First-principles data

- CuV4S8 [F-43m]: DFT-r2SCAN ε_1 at 633 nm 5.1, imaginary part of the relative permittivity at 633 nm 11
- V₆CrSi [Pm3̄]: DFT-r2SCAN ε_1 at 633 nm -3.8, imaginary part of the relative permittivity at 633 nm 30
- Ce₂YNi₂Si₂ [R3̄m]: DFT-r2SCAN ε_1 at 633 nm -2.4, imaginary part of the relative permittivity at 633 nm 25
- YbBi₂ [Cmcm]: r2SCAN+rVV10 ε_1 at 633 nm -7.4, imaginary part of the relative permittivity at 633 nm 18
- VRh6Pt [P4/mmm]: DFT-r2SCAN ε_1 at 633 nm -33, imaginary part of the relative permittivity at 633 nm 45
- RuPt [Pmmn]: DFT-r2SCAN ε_1 at 633 nm -34, imaginary part of the relative permittivity at 633 nm 38
- Cr2Ni3Rh3 [Pmmm]: DFT-r2SCAN ε_1 at 633 nm -3.1, imaginary part of the relative permittivity at 633 nm 46
- VCr2Si [P42/mmc]: DFT-r2SCAN ε_1 at 633 nm 0.47, imaginary part of the relative permittivity at 633 nm 40